Calculations on α-MoO3(010) (initially bare) at a coverage of 5.4 HBr/nm² (1.29 nm² cell) with r2SCAN+rVV10 (remark: a rebuilt layer, which a real surface needn't reach; from a provisional projection; the slab may be too thin) yield a mean Br-Mo ICOHP (added Br bonded to 1 Mo) of -4.30 eV and a mean Br-Mo bond order ICOBI (added Br bonded to 1 Mo) of 0.89.